Simulation summary

Compound  Case  Theory  Result
otherwise hydrogen-terminated Ge(001) 2x1 surface  reaction SiH2CH3* + H* → SiH2* + CH4(g) (elimination from an adsorbed fragment; the group's CH3 leaves with the other site's H) at neighbouring atoms of two dimers in one row (Ge-SiH2CH3 and Ge-H), 2.56 nm² surface cell  r2SCAN+rVV10  R(C-H) in the transition-state geometry, new bond 1.26 Å; R(Si-C) in the transition-state geometry, bond broken 2.10 Å; R(Ge-H) in the transition-state geometry, bond broken 2.12 Å; νi(TS), lower bound 611 1/cm
otherwise uncovered (110) surface of InAs  reaction CH3* + H* → CH4(g) (recombinative desorption) at two top atoms that face each other across a trough (In-CH3 and As-H), 1.57 nm² surface cell  r2SCAN+rVV10  R(C-H) in the transition-state geometry, new bond 1.61 Å; R(In-C) in the transition-state geometry, bond broken 2.39 Å; R(As-H) in the transition-state geometry, bond broken 1.73 Å; νi(TS), lower bound 1122 1/cm